* inverse Heusler Ti2CoSi, -2% biaxial strain in the (001) plane: LDA V/N 12.6 A^3/atom
* orthorhombic La2Ti2O7 in Cmc21: PBEsol (remark: without LO-TO splitting) maximum zone-center phonon frequency (no LO-TO splitting) 799 cm^-1